[HSE06] LaGaO3 (Pm-3m): net spin moment = 0.0 Bohr magnetons per atom
[r²SCAN] Rh3InH (Pm-3m): net spin moment = 0.0 Bohr magnetons per atom
[r2SCAN+rVV10] ZrCuSiAs (P4/nmm): formation energy from the elements = -0.7 eV per atom
[r2SCAN, of the electrons alone, at long wavelengths] Na₃PSe₂S₂ (Fmm2): optical birefringence = 0.082, optical refractive index = 2.086
[r2SCAN+rVV10] Tl2IBr (R-3m): net spin moment = 0.0 Bohr magnetons per atom
[PBE0] LuGeF7 (P21/c): cell volume per atom = 13 Å3/atom
[HSE06] TlSbS₂ (Cm): calculated minimum vertical gap between the valence and conduction bands = 0.72 eV [experiment: TlSbS2 (P-1): smallest direct gap 1.69 eV (300 K, reflectivity)]
[r²SCAN] CaFeN2 (I-42d): cell volume per atom = 12 Å3/atom
[HSE06] alpha-CsSnI₃: calculated Eg = 0.7 eV
[RPBE] K₃RhGe (P4/nmm), (001) slab: RPBE adsorption energy of H = 0.07 eV
[r2SCAN+rVV10, from the optical spectrum] Li₂Ti₃S₆ (R3̄): free-carrier plasma frequency ωp = 3.31 eV
[PBEsol, harmonic] RaSn2P2 (P42mc), element: Ra: softest optical mode frequency at q = 0 in GGA-PBEsol (negative if unstable) = 26 cm⁻¹, PBEsol wavenumber of the highest mode at q = 0 with no LO-TO correction = 307 cm⁻¹, minimum phonon wavenumber over wave vectors that double the unit cell (DFT-PBEsol, negative when imaginary) = 21 cm⁻¹, PBEsol frequency of the most unstable phonon mode (negative, or 0 if no mode is unstable) = 0 cm⁻¹, upper edge of the PBEsol phonon spectrum = 321 cm⁻¹, average phonon frequency (PBEsol) = 146 cm⁻¹